Relaxed structures from a DFT study of the aqueous cleavage of the Si-O bond of Si(OSiH3)2Cl-OSiH3 (a cluster model of SiO2) by F⁻; 3 further explicit waters

They can include metastable forms and fragments. Learned potentials proposed many of the starting structures.

The reactants' complex (1 Cl, 1 F, 15 H, 6 O and 4 Si atoms, charge -1, singlet), relaxed in B3LYP-D4 in a continuum of water:
27
pbc="F F F"
Si -0.557 2.166 -2.423
O 0.391 1.652 -1.168
Si 1.574 0.661 -0.704
Cl 3.283 1.299 -1.713
O 1.356 -0.862 -1.171
Si 0.486 -2.266 -1.134
O 1.903 0.823 0.861
Si 1.903 0.056 2.329
F -0.78 -0.371 0.797
O -2.853 -0.088 -0.763
O -1.231 2.112 1.511
O -1.332 -2.196 2.542
H -1.02 1.002 -3.212
H -1.703 2.902 -1.851
H 0.241 3.066 -3.289
H 1.164 -3.174 -2.093
H 0.521 -2.885 0.206
H -0.9 -2.046 -1.595
H 0.802 0.557 3.174
H 3.197 0.389 2.974
H 1.813 -1.408 2.146
H -2.647 -0.542 -1.592
H -2.044 -0.222 -0.198
H -1.045 1.168 1.263
H -0.709 2.622 0.875
H -0.711 -2.918 2.365
H -1.1 -1.498 1.865

The products' complex (1 Cl, 1 F, 15 H, 6 O and 4 Si atoms, charge -1, singlet), relaxed in B3LYP-D4 in a continuum of water:
27
pbc="F F F"
Si 2.41 0.589 2.11
O 1.819 -0.451 0.977
Si 0.348 -1.156 0.729
Cl 1.17 -1.888 -1.419
O 0.171 -2.75 1.11
Si -0.29 -3.565 2.467
O -0.956 0.559 -2.656
Si 0.264 0.623 -3.777
F -0.271 -0.633 2.234
O -1.534 2.167 0.832
O -0.832 -0.318 -0.067
O -1.909 2.887 -1.77
H 1.582 1.818 2.189
H 3.782 0.957 1.684
H 2.474 -0.046 3.448
H 0.582 -3.228 3.619
H -0.155 -5.01 2.165
H -1.702 -3.275 2.818
H 0.367 -0.699 -4.428
H -0.076 1.647 -4.802
H 1.564 0.998 -3.17
H -1.27 1.243 0.594
H -0.744 2.552 1.24
H -0.767 -0.198 -1.043
H -1.352 1.431 -2.369
H -2.859 3.014 -1.918
H -1.814 2.73 -0.795

An intermediate (1 Cl, 1 F, 15 H, 6 O and 4 Si atoms, charge -1, singlet), relaxed in B3LYP-D4 in a continuum of water:
27
pbc="F F F"
Si -3.664 -1.369 -0.025
O -2.674 -0.09 -0.35
Si -1.062 0.203 -0.281
Cl -1.516 2.427 -1.071
O -0.395 0.848 1.064
Si -0.04 2.257 1.836
O -0.138 0.004 -1.633
Si 0.526 -1.308 -2.393
F -0.716 -1.405 0.268
O 2.178 1.808 -1.59
O 3.182 0.441 0.619
O 1.716 -1.725 1.507
H -3.341 -2.525 -0.895
H -3.559 -1.776 1.398
H -5.048 -0.92 -0.302
H 0.88 3.109 1.052
H 0.64 1.863 3.096
H -1.267 3.011 2.179
H -0.499 -2.356 -2.614
H 1.032 -0.83 -3.699
H 1.65 -1.867 -1.607
H 1.266 1.483 -1.689
H 0.818 -1.644 1.124
H 2.514 1.326 -0.8
H 3.292 1.028 1.382
H 2.642 -0.316 0.957
H 1.582 -1.677 2.466
